We ran DFT (LDA) on polar o-HfO2 with 6.25% of the cations replaced by Lu and 1.56% of the O sites left vacant as compensation ((001) film at 0% biaxial strain, one quasi-random Hf30Lu2O63 cell, uniform polarization reversal with oxygen crossing the cation planes, through Pbcm) (remark: not checked against measurements) and found that its switching barrier is 169.3 meV per formula unit, its energy of the reversed state relative to the start, with the dopants left in place is 2.3 meV per formula unit and its spontaneous polarization (half the charge switched along c) is 66.9 μC/cm².
When B atoms dispersed at random in the lattice interstices of Co (P6_3/mmc) (6.2 per 100 lattice sites, begun with parallel moments) is calculated with LDA on PBEsol geometries (remark: many defects may have changed form on relaxing; not fully relaxed), the density of states at the Fermi level is 0.90 states/(eV atom).
We ran rev-vdW-DF2 on r²SCAN+rVV10 geometries on the reaction S-S + H2 → S-H + H-S of one molecule with one S-S bond in amorphous phase of GeS2 (at the bond with the lowest transition state found) (remark: barely checked against measurements; a learned potential made the glass; probably about 0.2 eV too low, to judge by coupled cluster on molecules) and found that its activation barrier (from the molecule's lowest state beside the bond) is 1.99 eV.
When the aqueous-phase reaction of NH2O⁻ with the hydrogen-terminated Si10 cage that cleaves the SiH2-Si bond at an edge site representing the (100) surface (3 further explicit waters, etchant at 1 mol/L, associative path) is calculated with LC-ωPBE-D3(BJ)/SMD//B3LYP-D4 (remark: this method missed its lab check), the Gibbs energy barrier at 25 °C (largest rise from the reactants or any minimum reached first) is 70.2 kJ/mol and the log10 of the Eyring rate per bond in s⁻¹ (25 °C, 1 mol/L of etchant) is 0.5.
When titanium-vacancy-assisted migration of titanium-site magnesium in Ti2CN (I4_1/amd) (an ordered alloy) is calculated with PBEsol on r²SCAN geometries (remark: the same calculation in r2SCAN missed its lab check), the activation energy of diffusion at a fixed vacancy concentration is 4.57 eV.
When the gas-phase ion-pair formation e⁻ + AsMe2(NHtBu) → AsMe(NHtBu)⁺ + CH3⁻ + e⁻ is calculated with r²SCAN-D4//ωB97X-D3(BJ) (remark: not checked against measurements), the thermochemical threshold energy at 0 K is 8.82 eV.
When a surface W atom (bonded to 10 W, and to F of the adsorbate; 0.1 Å above the adsorbate-free surface's top heavy atom; one of 3 alike) beside intact adsorbed WF6 on pristine W(110) (coverage 0.88 per nm²) is calculated with RPBE ΔSCF on r²SCAN+rVV10 geometries (remark: its lab check passed, but had no case like this; at best metastable, as a reacted form is lower), the core-level W 4f7/2 binding energy (from the Fermi level, calibrated to one measured line) is 31.50 eV and the core-level W 4f7/2 binding-energy shift (relative to the substrate's own line) is 0.11 eV.
When the reaction RuO(CH2CHCHCH2)* → Ru(CH2CHCHCH2)* + O* on Ru(10-15) precovered with 8.9 O per nm² (1.35 nm² cell) is calculated with optB88-vdW//rev-vdW-DF2 (remark: the same calculation in rev-vdW-DF2 missed its lab check on clean surfaces' barriers; the layer rearranges into a higher form than its reference, and a lower one may exist; the search may have missed a lower arrangement of the layer), the activation barrier from the adsorbed reactant is 1.24 eV and the reverse activation barrier from the separately adsorbed products is 1.35 eV.
When the reaction cyclo[CCCHCHCHCH]* → CCHCHCHCHC* on Si-terminated Mo5Si3(110) is calculated with harmonic transition-state theory on rev-vdW-DF2 (remark: this method missed its lab check on barriers), the log10 of the forward rate constant in s⁻¹ (200 °C) is -1.5, the log10 of the forward rate constant in s⁻¹ (300 °C) is 1.1, the log10 of the forward rate constant in s⁻¹ (400 °C) is 3.0 and the log10 of the backward rate constant in s⁻¹ (300 °C) is 6.6.
We ran DFT (PBEsol) on randomly placed Ti atoms on Rh sites in Rh (Fm-3m) (2.9 per 100 lattice sites) and found that its typical distance from Ti to the nearest Ti is 4.17 Å, its typical distance from Ti to the nearest Rh is 2.63 Å and its typical distance from Rh to the nearest Rh is 2.66 Å.
When the Zr_Hf-N_i associate in monoclinic HfO2 (P2_1/c) (charge +2, spin 1/2, about C1 symmetry, nucleus: O with 1 N at 1.35 Å and 3 Hf at 2.21 to 2.43 Å, 1.35 Å from the atom with the most spin) is calculated with r²SCAN on HSE06 geometries (remark: in a test radical the isotropic part was over 25% off the all-electron value), the isotropic ¹⁷O hyperfine coupling a is -25.6 MHz and the axial ¹⁷O hyperfine coupling b (A∥ = a + 2b) is -26.0 MHz.
When NiHCl(a) + H(a) → NiCl(a) + H2(a) on Ni2Al3(10-11) (Al-terminated) is calculated with harmonic transition-state theory on r²SCAN+rVV10//rev-vdW-DF2 (remark: the same calculation in rev-vdW-DF2 missed its lab check on barriers; the saddle is only one stage's, and another may be higher; DFT didn't follow the whole path), the log10 of the forward rate constant in s⁻¹ (200 °C, per site at unit coverages) is 5.2, the log10 of the forward rate constant in s⁻¹ (300 °C, per site at unit coverages) is 6.7, the log10 of the forward rate constant in s⁻¹ (400 °C, per site at unit coverages) is 7.7 and the log10 of the backward rate constant in s⁻¹ (300 °C, per site at unit coverages) is 11.8.
We ran PBEsol ΔSCF on r²SCAN+rVV10 geometries on a surface O atom (bonded to Zr, and to Hf of the adsorbate; 0.6 Å above the adsorbate-free surface's top heavy atom) beside the adsorbed product of the step O-H* + O-Hf(NEtMe)3* → (O)2Hf(NEtMe)2* + HNEtMe (earlier: Hf(NEtMe)4 binds at O-H and loses NEtMe as HNEtMe) on hydroxylated m-ZrO2(-111) at a bridging OH coverage of 4.5 nm⁻² (coverage 0.75 per nm²) (remark: its lab check passed, but had no case like this; the product may have lower forms) and found that its core-level O 1s binding energy (from the vacuum level of the adsorbate-free surface, calibrated to one measured line) is 533.76 eV and its core-level O 1s binding-energy shift (relative to the substrate's own line) is -1.07 eV.
When Hf diffusion along the coincidence interface of Cu(111) with bcc Ta(110) (matched at 14:10 surface cells, rotated by 10.2°, Ta strained by 3.1% and -2.7%) is calculated with DFT (PBEsol) (remark: the same calculation in r2SCAN missed its lab check; an idealized interface), the segregation energy from its most stable site in bulk Cu (negative if bound) is -0.37 eV.
We ran rev-vdW-DF2 on the reaction SiH3CH3* → CH3* + SiH3* on Si-terminated TaSi2(10-12) precovered with 7.9 CH3 per nm² (1.53 nm² cell) (remark: this method missed its lab check on clean surfaces' barriers; the layer has a lower arrangement that the search missed; the barrier may be too high, as the path starts above the reactants' lowest state; the surface itself rearranges; counts from the reactant's rearranged layer; the top may be too high, as its layer is in a higher form than the reactant's; further bonds break past the saddle) and found that its energy of the transition state relative to the gas-phase reactant is 2.05 eV.
When a freestanding (001) thin film (t = 2.95 nm) of NbAs (I4_1md) (20 atomic layers, unlike faces with the top one Nb-terminated, with 8.3 H atoms/nm² adsorbed in an ordered layer on the top face) is calculated with DFT (r2SCAN) (remark: magnetic here, unlike the bulk, perhaps spuriously; not relaxed again in its lowest spin state), the height of H above the film's highest atom is 1.15 Å and the shortest distance from adsorbed H to Nb is 2.08 Å.